DFT results

glassy InGaZnO$_{4}$, O atom (bonded to 3 In and 1 Zn at 2.13 to 2.18 Å), non-defective cell, melt-quench realization 1 / r2SCAN with semicore states (remark: such values missed their lab check; a learned potential made the glass) / ¹⁷O quadrupole coupling constant (C_Q): 2.52 MHz